Simulation summary

Meep, on r2SCAN+D4 run on Mo1 W6 [No. 166] finished: 365 nm extinction ratio as a wire-grid polarizer = 41.9 dB, wire-grid polarizer transmittance at 365 nm = 63 %
HSE06 with spin-orbit coupling where it matters, at 300 K run on Ge1 S1 Se1 [No. 52], carriers: holes finished: hole density-of-states effective mass (HSE06) = 5.08 m_0
r2SCAN, for the best-conducting or the mean polarisation run on Al1 Ca1 Si4 [No. 166] finished: threshold energy for interband transitions to give ε″ = 1 (most conductive or averaged polarisation) = 1.37 eV
HSE06 hybrid DFT run on Rb2CuVO4 [Pmn21] finished: formation energy from the elements = -1.92 eV/atom